Formula, Symmetry, Case, Method, Remark, Result
amorphous In-Ga-Zn oxide (In:Ga:Zn = 2:1:2), -, "O atom (neighbours Ga at 1.80 Å (which has 4 O), Ga at 1.89 Å (3 O), Zn at 1.95 Å (5 O); 3.0 Å from the defect) at an O vacancy holding one H (charge -1; as H on metal; the missing O was bonded to 1 In, 1 Ga and 2 Zn; nearest metals Ga at 1.5 Å, In at 1.9 Å, Zn at 2.2 Å, In at 3.0 Å and In at 3.6 Å)", HSE06 on r2SCAN geometries, "such values missed their lab check; a learned potential made the glass; metals trap two of the electrons, and in HSE06 such forms are almost never as stable as charge +1", C_Q(¹⁷O) 5.05 MHz; ηQ 0.47
the reaction Ti(NH2)F* + H* → Ti(NH2)* + HF* on N/Ti-terminated TiN(100), -, -, rev-vdW-DF2, this method missed its lab check; freeing the products takes more than this barrier; a much lower path may exist; a reactant or product has no intact minimum, activation barrier with respect to the separately adsorbed reactants 2.54 eV
the gas-phase dissociation InMe2Et⁻ → InMeEt⁻ + CH3, -, -, ωB97M-V//ωB97X-D3(BJ), not checked against measurements, dissociation energy at 0 K 1.71 eV
aqueous [As(C2H3O2)(OH)2], -, "trigonal pyramidal, singlet, ligand bound by 1 carboxyl O; ligand, in any protonation state: acetate", B3LYP-D4/C-PCM with no outer waters, -, O–H bond length for the most positively charged H 0.973 Å; zero-point vibrational energy (ZPVE) 203.8 kJ mol⁻¹; ligancy of As 3
previously adsorbate-free noncrystalline InGaZnO4 surface in which 3.4 oxygen atoms per nm² have been exchanged for sulfur, -, "reaction O(surface) + 1/2 S2(g) → S(surface) + 1/2 O2(g), cell area 1.16 nm²", HSE06//r2SCAN+rVV10, not checked against measurements; one patch of a glass that a learned potential made, ΔEr averaged over coverage from 0 to this value 0.42 eV
monoclinic ZrO2, -, "fluorine on the oxygen site (F_{O}), ground-state structure at each charge state q", HSE, not checked against measurements, V_rel (q = 0) 2.0 Å³
"thermal ALD of IrSi on Si-terminated IrSi(011) (axes b < a < c) from IrCp(CO)2, then SiCl4, then H2", -, "doses: 10 Pa for 2 s then 100 Pa for 10 s then 100 Pa for 10 s, with 5 s purges", a mean-field microkinetic model on r2SCAN+rVV10//rev-vdW-DF2 (worse than guessing on published processes), "this model missed its lab check; growth from the precursor alone may be false; the precursor already loosens a ligand as it lands; the model has no sink for the precursor's carbon, so any that stays limits growth", lower limit of the ALD temperature window (scanned from 50 to 400 °C) 350 °C
N occupying the oxygen site in amorphous 3:1:2 In-Ga-Zn oxide, -, "at the oxygen site with four indium nearest neighbours at 2.10, 2.18, 2.21 and 2.27 Å prior to defect formation", HISS, "a learned potential made the glass; not checked against measurements, and a related check on crystals missed; a single hole may be bound too weakly; one site in one model; includes a lasting rearrangement of the glass", donor ionization energy (+/0) 1.11 eV; (+/0) defect level above the top of the valence band 2.07 eV
wurtzite GaN containing 16.7 at.% lutetium relative to total cations, -, "film orientation (0001), -1% biaxial strain, Ga40Lu8N48 simulation cell, one quasi-random structure", DFT-LDA, not checked against measurements, "open-circuit LA velocity along c, vL^D 6.76 km s⁻¹"
gas-phase reaction Mo(NtBu)2Br2 → Mo(NtBu)2Br + Br, -, -, a collision-limit estimate on ωB97M(2)//PBE0-D3(BJ), not checked against measurements, "log10 k∞ (s⁻¹), upper bound, 200 °C -22.1; log10 k∞ (s⁻¹), upper bound, 300 °C -15.2; log10 k∞ (s⁻¹), upper bound, 400 °C -10.3"
4H-SiC, P6_3mc, "oxygen on the carbon site (O_{C}), 4H, hexagonal carbon site, +2 charge state, defect density 1e20 cm⁻³, electron-phonon scattering neglected", HSE06 (partly with r2SCAN force constants) + T-matrix and Boltzmann transport, the same calculation in r2SCAN missed its lab check on dopants that give free carriers, average phonon-defect scattering rate at 2 THz due to the mass difference only 0.0014 ns⁻¹; average phonon-defect scattering rate at 3 THz due to the mass difference only 0.0073 ns⁻¹; average phonon-defect scattering rate at 4 THz due to the mass difference only 0.024 ns⁻¹; average phonon-defect scattering rate at 6 THz due to the mass difference only 0.13 ns⁻¹; average phonon-defect scattering rate at 8 THz due to the mass difference only 0.72 ns⁻¹; average phonon-defect scattering rate at 12 THz due to the mass difference only 0.85 ns⁻¹
gas-phase reaction MoO2(OH)2 → MoO2(OH) + OH, -, -, a collision-limit estimate on PBE0-D3(BJ), not checked against measurements, "log10 k∞ (s⁻¹), upper bound, 200 °C -30.3; log10 k∞ (s⁻¹), upper bound, 300 °C -21.8; log10 k∞ (s⁻¹), upper bound, 400 °C -15.8"
"H atom transfer from adsorbed SiH3F to the Si-terminated CoSi2(111) surface, leaving SiH2F*", -, -, harmonic transition-state theory on rev-vdW-DF2, this method missed its lab check on barriers, "log10 of the rate constant of the forward reaction in s⁻¹ at 200 °C 7.2; log10 of the rate constant of the forward reaction in s⁻¹ at 300 °C 8.0; log10 of the rate constant of the forward reaction in s⁻¹ at 400 °C 8.5; log10 of the reverse rate coefficient in s⁻¹ per surface site at 300 °C, for unit coverages of the reacting species 0.5; common logarithm of the reaction probability per molecule striking the surface from the gas at 300 °C -4.8"
"monolayer of MoS2, then modified (added O: 0.7 per nm²)", -, "recoil ejection of O from the surface, outermost O atom with 1 O-S bond to the surface, recoil along the outward surface normal, 1.40 nm² cell, 0 K", r2SCAN molecular dynamics, not checked against measurements, min. recoil energy required for ejection 4.12 eV; ratio of threshold recoil energy to frozen-atom removal energy 1.23
cubic Al3Sc, Pm-3m, "L12 structure, in shear on (111) along [1-10], other stresses relaxed", r²SCAN, -, true shear stress at a shear strain of 1.4% 1.18 GPa; true shear stress at a shear strain of 3.5% 2.88 GPa; true shear stress at a shear strain of 7% 5.29 GPa; true shear stress at a shear strain of 10.5% 6.83 GPa; true shear stress at a shear strain of 14% 7.62 GPa; true shear stress at a shear strain of 17.5% 8.16 GPa
the gas-phase dissociative ionization e⁻ + GaPhCl2 → GaPhCl + Cl⁺ + 2 e⁻, -, -, ωB97M-V//ωB97X-D3(BJ), not checked against measurements, thermochemical threshold at 0 K 17.40 eV